DFT results

* amorphous SiO$_{2}$ with 4.1 OH/nm², band of the bend of OH bonded to Si (mixed with the Si-O stretch of OH bonded to Si; the 2nd highest in wavenumber of 3 such; one mode per cell) at the reacting site before the step (O)2Hf(NEtMe)2* + H2O → (O)2Hf(NEtMe)(OH)* + HNEtMe (earlier: Hf(NEtMe)4 binds at O-H and loses NEtMe as HNEtMe, then the grafted group loses NEtMe as HNEtMe to another O-H), in-plane cell area of 1.5 nm²: PBEsol (remark: such values missed their lab check in r2SCAN+rVV10; one small patch, and a learned potential made the glass) harmonic wavenumber 893 cm-1
* Si(110) slab with H atoms on the remaining surface sites, band of the antisymmetric deformation of GeH3 bonded to Si (4 modes per cell) at the reacting site after the step Ge2H6(g) → GeH3* + GeH3* (at two top atoms that face each other across a trough (bare Si and bare Si)), in-plane cell area of 1.3 nm²: r2SCAN+rVV10 (remark: the product may have lower forms) harmonic wavenumber (intensity-weighted mean) 875 cm-1, harmonic wavenumber with D in place of H 622 cm-1